Simulation summary

Li<sub>6</sub>HO(PO<sub>4</sub>) (F-43m, no. 216) by r2SCAN → CBM effective mass 1.20 m_e
C10H10MnN8O6 (P-1) by r2SCAN+rVV10 → CBM effective mass 2.30 m_e
KLiPaS<sub>3</sub> (Cmcm, no. 63) by r2SCAN → CBM effective mass 7.80 m_e
tetragonal In<sub>2</sub>S<sub>3</sub> by r2SCAN → CBM effective mass 0.20 m_e
CuMnInSe<sub>3</sub> (Cm, no. 8) by r2SCAN+rVV10 → CBM effective mass 0.17 m_e
CuInHfTe<sub>2</sub>Se (Cmcm, no. 63) by r2SCAN+rVV10 → CBM effective mass 0.28 m_e
HfP<sub>2</sub>S<sub>7</sub> (Fddd, no. 70) by r2SCAN+rVV10 → CBM effective mass 1.70 m_e
C<sub>4</sub>H<sub>14</sub>F<sub>4</sub>N<sub>2</sub>Si (P2<sub>1</sub>/c, no. 14) by r2SCAN+rVV10 → CBM effective mass 1.30 m_e